Computed values

When Co solute at the fcc Rh Σ3 (111)[1$\bar{1}$0] STGB (coherent twin) (Rh-site substitution, solute areal density 1.33 nm⁻²) is calculated with LDA, the magnetic moment of the Co solute is 1.59 μB.